compound  case  theory  remark  ΔE‡ (from the adsorbed state) [eV]  transition state energy with respect to the isolated reactants [eV]  reverse reaction barrier measured from an intermediate [eV]  overall reaction barrier, maximum energy rise from any state to a subsequent state, including product desorption [eV]
OH-terminated α-cristobalite SiO2(101), 4.9 single SiOH/nm²  reaction O-H* + ZrCl4 → O-ZrCl3* + HCl (first ligand exchange), 1.63 nm² simulation cell  r²SCAN+rVV10  this method missed its lab check on barriers; a lower path may exist; the saddle may be that of another motion  0.67  -0.51  0.29  0.75